The band of the symmetric Si-C stretch of CH3 bonded to Si (one mode per cell) at the reacting site after the step O-H* + SiMe3(NMe2) → O-SiMe3* + HNMe2 on hydroxylated monoclinic HfO2(001), with 7.6 bridging OH per nm² (1.1 nm² cell) was studied in rev-vdW-DF2 (remark: the product may have lower forms), where its mean length of the stretching bonds equals 1.879 Å. The reaction SiMe3(NMe2) → SiMe3* + NMe2* (opening one of the surface's Si-O bonds; SiMe3(NMe2) = (dimethylamino)trimethylsilane) on a-SiO₂ surface covered with fluorine at 4.1 atoms/nm² (1.45 nm² supercell, gas pressure 10 Pa) was studied in transition-state theory on HSE06-D3(BJ)//r2SCAN+rVV10 (remark: r2SCAN+rVV10 missed its lab check on sticking probabilities; an unconfirmed saddle; one patch of a glass that a learned potential made; the slab has a lower form; with estimated vibrations), where its Arrhenius activation energy of the reaction from the adsorbed state (250 °C) equals 1.17 eV, its log10 of the rate constant of the reaction from the adsorbed state in s⁻¹ (250 °C) equals -0.8, its log10 of the reverse rate constant in s⁻¹ (250 °C) equals -4.8 and its log10 of the reaction probability per collision (250 °C) equals -12.6.